| Compound | Symmetry | Theory | Debye temperature derived from elastic moduli [K] |
|---|---|---|---|
| K2TeO3 | P321 | PBEsol | 222.5 |
| LaTeF | P-6m2 | LDA | 295.5 |